According to r²SCAN, ZnAlAsSe (space group R3m) has a root mean square atomic displacement (Zn, ∥ c, 298 K) of 0.102 Å, an rms displacement of Zn perpendicular to c at 298 K of 0.114 Å, a root mean square atomic displacement (Al, ∥ c, 298 K) of 0.094 Å, an rms displacement of Al perpendicular to c at 298 K of 0.092 Å, a root mean square atomic displacement (As, ∥ c, 298 K) of 0.091 Å and an rms displacement of As perpendicular to c at 298 K of 0.086 Å.